Q: What does r2SCAN give for Ti3Ta2B6 (space group Cmmm, No. 65)?
A: The reflectance at 450 nm is 48 %, the reflectance at 550 nm is 47 %, the reflectance at 633 nm is 48 % and the reflectance at 650 nm is 48 %.

Q: What does r2SCAN give for Nb2Ru3Ga (space group Cmmm, No. 65)?
A: The reflectance at 450 nm is 60 %, the reflectance at 550 nm is 58 %, the reflectance at 633 nm is 53 % and the reflectance at 650 nm is 53 %.